With DFT (PBEsol), we obtain for Pca2₁ HfO2 with 3.12% Be on cation sites, compensated by vacancies on 1.56% of O sites ((001) growth plane, 0% biaxial strain, disorder represented by a single quasi-random Hf31BeO63 supercell) (remark: not checked against measurements) a mean static dielectric constant at fixed strain of 22.4, a κ along the surface normal of the film (static, fixed strain) of 23.1, a direction-averaged optical permittivity of 5.05, an ε_a at fixed strain (static, long axis) of 19.7, a static dielectric tensor component ε_22 at constant strain of 24.5 and a static dielectric constant along the polar c axis at fixed strain of 23.1. With DFT (PBEsol), we obtain for polar orthorhombic (Pca21) Hf0.5Zr0.5O2 with La on 12.5% of the cation sites and compensating vacancies on 3.12% of the O sites (stress-free, one quasi-random Hf14Zr14La4O62 cell) a mean static dielectric constant at fixed strain of 27.9, an ε_a at fixed strain (static, long axis) of 24.1, a static dielectric tensor component ε_22 at constant strain of 27.6 and a static dielectric constant along the polar c axis at fixed strain of 32.0. Calculations on the tetragonal (P42/nmc) phase of Hf0.5Zr0.5O2 doped with Y on 6.25% of cation sites, with 1.56% of the O sites vacant for charge compensation (film constrained in plane to the (001) net of the polar phase, biaxially strained by +2%, own lowest-energy orientation, alloy modeled by one Hf15Zr15Y2O63 SQS) with r2SCAN+rVV10 (remark: this method missed its lab check; the tetragonal cell is distorted, and is tetragonal only on average) yield a mean static dielectric constant at fixed strain of 17.7, an ε_⊥ at constant strain (4-fold axis in-plane) of 19.5, a lowest eigenvalue of the clamped static dielectric tensor of 14.0, an intermediate principal clamped static permittivity ε^S of 19.0 and an ε_max^S (static, largest principal value) of 20.1. Calculations on rutile-type TiO2 with 2 substitutional Sc on the Ti sublattice and 1 vacancy on the O sublattice per 8-formula-unit cell (most stable configuration found, (001)-oriented film, +2% in-plane biaxial strain, Imm2 symmetry, axes of the ideal rutile cell (a ≤ b), monodomain at 0 K and fixed strain) with DFT-LDA (remark: the same calculation in r2SCAN+rVV10 missed its lab check; undoped rutile TiO2 comes out much too soft) yield an orientationally averaged static dielectric constant of 43.3, an out-of-plane static dielectric constant of 37.7, a static dielectric constant along a of 46.1, a static dielectric tensor component ε_bb of 46.1 and a static ε_r along c of 37.7. With DFT-LDA, we obtain for a CaTiO3-based perovskite alloy with 1 La on the Ca sublattice and 1 Al on the Ti sublattice per 8 formula units (single SQS realization, relaxed to zero stress then held at constant strain, P1 symmetry, a ≤ b ≤ c in the pseudocubic frame, monodomain state at 0 K) (remark: the same calculation in r2SCAN+rVV10 missed its lab check; functionals disagree over twofold along one direction; r2SCAN+rVV10 overestimates undoped CaTiO3's permittivity) an orientationally averaged static dielectric constant of 134, a static dielectric constant along a of 113, a static dielectric tensor component ε_bb of 147 and a static ε_r along c of 143. With DFT-LDA, we obtain for (Sc, V) co-doped monoclinic ZrO2 (P21/c) with 6.25% Sc and 6.25% V on the cation sites (cell and ions relaxed to zero stress, single Zr28Sc2V2O64 SQS cell) a mean static dielectric constant at fixed strain of 23.4, a lowest eigenvalue of the clamped static dielectric tensor of 16.8, an intermediate principal clamped static permittivity ε^S of 24.8 and an ε_max^S (static, largest principal value) of 28.6. Calculations on anatase TiO2:In (2 In replacing Ti, 1 O vacancy, 8-formula-unit cell) (lowest-energy arrangement identified, zero stress, space group P1, ideal anatase setting with a ≤ b, monodomain, clamped (constant-strain) response at 0 K) with DFT (PBEsol) (remark: the same calculation in r2SCAN+rVV10 missed its lab check; the anatase cell is probably only metastable; the anatase cell is partly reconstructed) yield an orientationally averaged static dielectric constant of 21.0, a static dielectric constant along a of 15.7, a static dielectric tensor component ε_bb of 26.2 and a static ε_r along c of 21.2. Calculations on Pca2₁ Hf0.5Zr0.5O2 with 6.25% La on cation sites, compensated by vacancies on 1.56% of O sites ((111) growth plane, +1% biaxial strain, disorder represented by a single quasi-random Hf15Zr15La2O63 supercell) with DFT (PBEsol) (remark: not checked against measurements) yield a mean static dielectric constant at fixed strain of 26.6, a κ along the surface normal of the film (static, fixed strain) of 25.8, a direction-averaged optical permittivity of 5.28, an ε_a at fixed strain (static, long axis) of 22.9, a static dielectric tensor component ε_22 at constant strain of 28.2 and a static dielectric constant along the polar c axis at fixed strain of 28.7. With DFT-LDA, we obtain for ZrO2 in the polar orthorhombic Pca2₁ phase with Y on 6.25% of the cation sublattice, layered by filling adjacent cation planes ⊥ b in turn, and charge-compensating vacancies on 1.56% of O sites (relaxed lattice, Zr30Y2O63 simulation cell) a mean static dielectric constant at fixed strain of 25.5, a direction-averaged optical permittivity of 5.40, an ε_a at fixed strain (static, long axis) of 21.2, a static dielectric tensor component ε_22 at constant strain of 26.4 and a static dielectric constant along the polar c axis at fixed strain of 29.0. With r2SCAN meta-GGA, we obtain for polar orthorhombic (Pca21) Hf0.5Zr0.5O2 with Ge on 3.12% of the cation sites and Ti on 3.12% of the cation sites (cell and ions relaxed to zero stress, single Hf15Zr15GeTiO64 SQS cell) a mean static dielectric constant at fixed strain of 26.1, an ε_a at fixed strain (static, long axis) of 21.1, a static dielectric tensor component ε_22 at constant strain of 28.9 and a static dielectric constant along the polar c axis at fixed strain of 28.2. With DFT (PBEsol), we obtain for polar orthorhombic (Pca21) ZrO2 with Tm on 18.8% of the cation sites and compensating vacancies on 4.69% of the O sites (stress-free, one quasi-random Zr26Tm6O61 cell) (remark: the polar phase is strongly distorted) a mean static dielectric constant at fixed strain of 30.0, an ε_a at fixed strain (static, long axis) of 25.1, a static dielectric tensor component ε_22 at constant strain of 27.5 and a static dielectric constant along the polar c axis at fixed strain of 37.4. With r2SCAN meta-GGA, we obtain for ZrO2:Ga (6.25 cat%) in the monoclinic P21/c phase with compensating V_O on 1.56% of sites (film constrained in plane to the (111) net of the polar phase, biaxially strained by +1%, own lowest-energy orientation, alloy modeled by one Zr30Ga2O63 SQS) (remark: not checked against measurements) a mean static dielectric constant at fixed strain of 23.4, a static relative permittivity perpendicular to the film plane, strain held fixed, long axis inclined about 55° and twofold axis about 55° to the normal, the normal within the obtuse monoclinic angle of 24.5, a direction-averaged optical permittivity of 4.97, a lowest eigenvalue of the clamped static dielectric tensor of 21.8, an intermediate principal clamped static permittivity ε^S of 22.3 and an ε_max^S (static, largest principal value) of 26.1.